First-principles data

monoclinic Rb$_2$Hg$_2$PdCl$_8$ (rubidium mercury palladium chloride) [No. 12] was studied in r2SCAN+rVV10, where its rms displacement along one axis at 0 K (Rb) equals 0.056 Å, its rms displacement along one axis at 0 K (Hg) equals 0.047 Å, its rms displacement along one axis at 0 K (Pd) equals 0.043 Å and its rms displacement along one axis at 0 K (Cl) equals 0.065 Å.

Within r2SCAN meta-GGA, Sr2CdUO6 [P21/c] is found to have a rms displacement along one axis at 0 K (Sr) of 0.042 Å, a rms displacement along one axis at 0 K (Cd) of 0.036 Å, a rms displacement along one axis at 0 K (U) of 0.026 Å and a rms displacement along one axis at 0 K (O) of 0.063 Å.

trigonal MoWSe$_3$S [No. 156] was studied in r2SCAN+rVV10, where its rms displacement along one axis at 0 K (W) equals 0.027 Å, its rms displacement along one axis at 0 K (Mo) equals 0.032 Å, its rms displacement along one axis at 0 K (Se) equals 0.036 Å and its rms displacement along one axis at 0 K (S) equals 0.044 Å.

Ba2Bi2Si4O13 [C2/c] was studied in r2SCAN meta-GGA, where its rms displacement along one axis at 0 K (Ba) equals 0.038 Å, its rms displacement along one axis at 0 K (Bi) equals 0.032 Å, its rms displacement along one axis at 0 K (Si) equals 0.042 Å and its rms displacement along one axis at 0 K (O) equals 0.061 Å.